DFT results

rev-vdW-DF2 predicts that intermetallic W4Rh [I4/m, no. 87] has a V/N of 15.6 Å³ per atom.